non-crystalline SiO$_{2}$ with 4.1 surface OH groups per square nanometer, reaction O-H* + Ta(NMe2)5 → O-Ta(NMe2)4* + HNMe2 (Ta(NMe2)5 = pentakis(dimethylamido)tantalum) at a full inhibitor layer of acetic acid (bound by AcOH + OH* → C2H3O2* + H2O; 3.4 per nm²), 1.45 nm² surface unit cell by optB88-vdW//r²SCAN+rVV10 (remark: not checked against measurements; one patch of a glass that a learned potential made; the slab has a lower form) -> transition-state energy (relative to the separated reactants) 0.37 eV, activation barrier (from the adsorbed state) 1.41 eV, shift of the transition-state energy by the inhibitor (inhibited less uninhibited surface, each at its best site) 1.82 eV, reaction energy (from the separated reactants to the separated products) -0.35 eV
amorphous Si$_{3}$N$_{4}$ with 4.3×10¹⁴ cm⁻² NH$_{2}$ and 4.3×10¹⁴ cm⁻² NH, reaction N-H* + Mo(NMe2)4 → N-Mo(NMe2)3* + HNMe2 (Mo(NMe2)4 = tetrakis(dimethylamido)molybdenum), 10 Pa gas pressure, 1.16 nm² cell by transition-state theory on ωB97M-V//r²SCAN+rVV10 (remark: r2SCAN+rVV10 missed its lab check on sticking probabilities; a structure isn't fully relaxed; its edge-sharing tetrahedra may be unusually reactive; one patch of a glass that a learned potential made; the adsorbed and transition states count from slightly different forms of the surface; the slab has a lower form) -> log10 of the net rate per site in s⁻¹, ignoring competing reactions (150 °C) -0.8, log10 of the net rate per site in s⁻¹, ignoring competing reactions (250 °C) -1.2, log10 of the net rate per site in s⁻¹, ignoring competing reactions (350 °C) -1.4, log10 of the net rate per site in s⁻¹, ignoring competing reactions (450 °C) -1.6
HCl* dissociation to Cl* and H* on the W(110) surface by harmonic transition-state theory on rev-vdW-DF2 (remark: this method missed its lab check on barriers; the saddle is mainly another motion than the bond's breaking) -> log10 of the backward rate constant in s⁻¹ (300 °C, per site at unit coverages) -6.2, log10 of the reaction probability per collision from the gas (300 °C) 0.0
tetragonal (P42/nmc) phase of HfO$_{2}$ doped with Ca on 3.12% of cation sites, with 1.56% of the O sites vacant for charge compensation, in-plane cell vectors of the polar phase's (111) plane scaled by +2% biaxial strain, own orientation of lowest energy, one special quasi-random Hf$_{31}$CaO$_{63}$ cell by r²SCAN+rVV10 (remark: not checked against measurements; the tetragonal cell is distorted, and is tetragonal only on average) -> shortest edge of the pseudocubic cell 5.085 Å, middle edge of the pseudocubic cell 5.100 Å, longest edge of the pseudocubic cell 5.200 Å
non-crystalline InGaZnO$_{4}$ carrying 6.9 OH per nm² of surface, surface In atom (bonded to 4 O, and to 2 F of the adsorbate; 1.3 Å below the adsorbate-free surface's top heavy atom) beside reacted MoF6 (turned into F6MoO (with O from the slab, on In and Zn)), θ = 0.86 nm⁻² by r²SCAN+rVV10 (remark: one small patch, and a learned potential made the glass; the surface is metastable, as it has a lower form; other products may be lower) -> shortest bond length In-O 2.02 Å, longest bond length In-O 2.26 Å, shortest bond length In-F (to the adsorbate) 2.26 Å, longest bond length In-F (to the adsorbate) 2.31 Å
substitutional I on one Si site 4.4 Å below the Si-terminated (112) surface of tetragonal MoSi$_{2}$ by RPBE on rescaled rev-vdW-DF2 geometries (remark: the same calculation in rev-vdW-DF2 missed its lab check on pure metals) -> substitution energy (I taken from gaseous HI minus ½ H2, Si returned to solid Si) 4.38 eV
adlayer of Me-amd on Ni/Si-terminated NiSi(010) (axes b < a < c), 1.73 nm² cell, Me-amd: N,N'-dimethylacetamidinate by rev-vdW-DF2 -> work function (2.3 per nm²) 2.22 eV, mean Bader charge per adsorbate (2.3 per nm²) -0.95 e, work function (2.9 per nm²) 2.28 eV, mean Bader charge per adsorbate (2.9 per nm²) -1.13 e, work function (3.5 per nm²) 1.75 eV, mean Bader charge per adsorbate (3.5 per nm²) -0.98 e
reaction Al(C$_{2}$H$_{5}$)$_{2}$* + CuCl* → Al(C$_{2}$H$_{5}$)$_{2}$Cl* + Cu* on the Al-terminated θ-CuAl$_{2}$(001) surface by r²SCAN+rVV10//rev-vdW-DF2 (remark: the same calculation in rev-vdW-DF2 missed its lab check) -> activation barrier from the separately adsorbed reactants 0.61 eV